r2SCAN+rVV10 gives a surface Ti atom (bonded to 8 Si, and to C of the adsorbate; 0.1 Å above the adsorbate-free surface's top heavy atom) beside intact adsorbed HfCp(NMe2)3 on bare C54-TiSi2(001) (coverage 0.64 per nm²) (remark: the thin slab distorts; the surface is metastable, as it has a lower form; partly dissociated, with a bond stretched by over 18%) a distance from Ti to its nearest bonded Si neighbour of 2.60 Å, a max. Ti-Si bond distance of 2.79 Å and a surface–adsorbate Ti–C bond length of 2.43 Å.